surface reaction C₂H₅(ads) + O(ads) → C₂H₄(ads) + OH(ads) on Ir(100) / harmonic transition-state theory on r²SCAN+rVV10//rev-vdW-DF2 (remark: the same calculation in rev-vdW-DF2 missed its lab check on barriers; a lower path, on which other bonds change too, may exist) / log10 of the forward rate constant in s⁻¹ at 200 °C, per site at unit coverages: 5.8 / log10 of the forward rate constant in s⁻¹ at 300 °C, per site at unit coverages: 6.8 / log10 of the forward rate constant in s⁻¹ at 400 °C, per site at unit coverages: 7.6 / 300 °C reverse rate constant per site at unit coverages, log10(k/s⁻¹): 1.5